Compound & Case & Functional & Remark & net Ir deposition per ALD cycle at 400 °C [atoms/nm²] \\
\hline
thermal ALD of Ir on Ir(111) from Ir(C2H4)2(acac), then AlH3(N(CH3)3) & doses: 10 Pa for 2 s then 100 Pa for 10 s, with 5 s purges, acac: acetylacetonate & a mean-field microkinetic model on optB88-vdW//rev-vdW-DF2 (worse than guessing on published processes) & this model missed its lab check; the model has no sink for the precursor's carbon, so any that stays limits growth; unlimited, CVD-like growth from an endless supply of gas, off the film's composition, with solid C favoured; the co-reactant alone keeps depositing its own metal & 4.3 \\